Br2S2Ti [C2/m, #12] by r2SCAN+D3(BJ)-ATM → harmonic mean of the directional hole effective masses 2.829 m₀, highest Gamma-point phonon wavenumber of the calculated cell 592.3 1/cm
Co3Cs2KSe6 [C2/m, #12] by HSE06 → theoretical band-gap energy 1.59 eV